DFT results

At the ωB97X-D3(BJ) level, gaseous BMe3(PMe3)⁺ (doublet, cation of: trimethyl(trimethylphosphine)boron) shows a shortest centre–ligand B–C bond distance of 1.577 Å, a maximum B–C distance (central atom to ligand) of 2.098 Å, a B-P internuclear distance of 1.961 Å, a minimum bond angle θ(C–B–C) of 100 deg, a max. bond angle C-B-C of 122 deg and a smallest C–B–P valence angle of 100 deg.
According to r²SCAN, diffusion of interstitial boron in cubic HfC in Fm-3m, cubic (highest-energy TS for 3D migration, B neighbors: 2 C) has a closest B-C contact of 1.48 Å, a B offset from the nearest ideal Hf position of 1.64 Å and a site-to-site distance d for the B jump of 2.03 Å.